When the proton form of germanium-substituted AlPO$_{4}$ of framework type ATO is calculated with r2SCAN-D4, the E$_{b}$(NH$_{3}$) is 119 kJ/mol, the E$_{b}$(H$_{2}$O) is 66.3 kJ/mol and the E$_{b}$(PH$_{3}$) is 55.0 kJ/mol.